First-principles data

We ran r²SCAN+rVV10 on a (001)-oriented Bi2Sb2TeSe5 surface (No. 10) and found that its surface energy γ is 0.15 J/m^2.

We ran the study of doping limits (r²SCAN+rVV10, against HSE06's band edges) on CaTbAlTe4 (No. 62) and found that its p-type dopability limit above the valence band edge is 0.76 eV, its n-type doping limit below the conduction band minimum is 0.45 eV and its lower of the two doping limits, each measured into the gap from its band edge is 0.45 eV.

When LiPN2 (No. 122) is calculated with r²SCAN+rVV10, the B_0 is 148 GPa.

We ran r2SCAN meta-GGA on LuHfCuAl3 (No. 160) and found that its root mean square Fermi velocity is 4.44 10⁵ m/s, its plasma energy along the a direction is 4.14 eV, its intraband plasma frequency for b-axis polarisation is 4.14 eV and its intraband plasma frequency for c-axis polarisation is 4.38 eV.